| compound | symmetry | theory | real part of the dielectric function at 633 nm | dielectric loss factor ε″ at 633 nm wavelength |
|---|---|---|---|---|
| Mg3WRh4 | I4/mmm | r²SCAN | 3.1 | 24 |